[hybrid DFT (HSE06)] Ag₃Sn in Pm-3m, cubic, Cd on the Ag site (CdAg), 1 of 24 replaced: density of states within about 0.4 eV of the Fermi energy = 0.263 states/eV per atom
[SG4] YGaI in P-3m1, trigonal, free-standing 2D crystal, layer number N = 1: vacuum work function = 4.08 eV
[hybrid DFT (HSE06)] Pb₂SeO₄F₂ in C2/c, monoclinic, (001)-oriented surface, 8.3 Å thick layer: E_vac − E_VBM = 7.12 eV
[DFT (r2SCAN)] Al₄GaP₃As₂ in Cm, monoclinic, neutral As antisite on the P site (AsP) (site 1 of 3), 30-atom simulation cell: average outward relaxation of the first-neighbor shell around the defect = 0.058 angstrom, largest atomic shift in the host crystal = 0.060 angstrom
[optB88-vdW] tetragonal BaWO₄, Sc on the Ba site (ScBa), 1 of 8 replaced: total magnetization of the cell = 1 μ_B, maximum atom-resolved spin moment = 0.367 μ_B
[HSE12s] Co2Ge3O8 in C2/m, (110) surface, 14.7 Å film (remark: doubtful: it includes the strain energy of another functional's geometry): surface energy per unit area = 1.23 J m-2
[DFT (r2SCAN)] ZnGaNO in Pmc21, (010) surface, 16.7 Å film: surface energy per unit area = 1.53 J m-2
[hybrid DFT (HSE06)] Sc3RhGaAl2Sn2 in Amm2, (010) surface, 6.0 Å film: vacuum work function = 4.00 eV
[r2SCAN-L] Sn₃Si₁₃ in Pm, monoclinic, Ga on the Sn site (GaSn) (site 2 of 3), 1 of 6 replaced (remark: doubtful: it includes the strain energy of another functional's geometry): substitution energy = -0.38 eV
[HSE06+D3(BJ)] Zr2SnS6 in P-3m1, neutral Sn-on-S antisite (site 2 of 3), 36-atom cell: theoretical largest spacing between adjacent energy levels near the Fermi level = 0.451 eV, theoretical electronic gap between occupied and empty levels = 0.451 eV
[SG4] ZrRh₈Sb₂ in Immm, orthorhombic, (001)-oriented surface, 6.1 Å thick layer: vacuum work function = 4.66 eV
[DFT-PBEsol] Ca3Ag2Zn in Cmmm: density of states within about 0.2 eV of the Fermi energy = 0.790 states/eV per atom, G_VRH = 15.99 GPa, Hill-averaged Young's modulus = 42.39 GPa, ν (Hill average) = 0.326, polycrystalline longitudinal elastic wave velocity vl = 3.650 km s⁻¹, polycrystalline shear wave velocity = 1.856 km s⁻¹
[GW (G0W0@r2SCAN)] HfTiS₄ in P2₁, monoclinic, (001)-oriented surface, 12.2 Å thick layer: theoretical minimum direct band gap = 1.785 eV
[DFT (r2SCAN)] Cr3MnGa2 in P4mm, Al substituting for Ga (next to 6 Cr, 4 Ga and 4 Mn), 1 in 8: substitution energy = -0.40 eV
[r2SCAN-L] MgCd₂S₃ in Immm, orthorhombic, P on the S site (PS) (site 2 of 2), 1 of 15 replaced (remark: doubtful: it includes the strain energy of another functional's geometry): substitution energy = 2.67 eV
[DFT (r2SCAN)] BaSr3Cu2 in C2/m, (110) surface, 8.3 Å film: surface energy per unit area = 0.52 J m-2